When CaAs2O6 in P-31m is calculated with DFT (r2SCAN), the B0 is 133 GPa.
When Sr8Co3MnGa4As4O12 in P-42m is calculated with DFT (PBEsol), the B0 is 103 GPa.
We ran r2SCAN+U on Fe4Mo2O9 in P-1 and found that its B0 is 210 GPa.
When MnCoAs in Pnma is calculated with DFT (r2SCAN), the B0 is 90 GPa.
We ran r2SCAN+U+rVV10 on Pb4Fe3ScO4(BO3)4 in P-1 and found that its B0 is 78 GPa.
When Ti3ZnN in Cmcm is calculated with DFT (r2SCAN), the B0 is 160 GPa.
When Sc5Pd2H6 in I4/mmm is calculated with DFT (r2SCAN), the B0 is 109 GPa.
In experiments on ZnAl2Se4 (defect chalcopyrite, I-4), the bulk modulus is 43.7 GPa (second-order Birch-Murnaghan fit, high-pressure X-ray diffraction). When ZnAl2Se4 in C2/m is calculated with DFT (r2SCAN), the B0 is 45 GPa.
When NaCo2S4 in P2/m is calculated with DFT (r2SCAN), the B0 is 52 GPa.
We ran DFT (r2SCAN) on CaMnBeAs2 in P3m1 and found that its B0 is 64 GPa.
When TiV2Al in I4/mmm is calculated with DFT (PBEsol), the B0 is 153 GPa.
We ran r2SCAN+rVV10 on Cu2CdSiS4 in I-42m and found that its B0 is 85 GPa.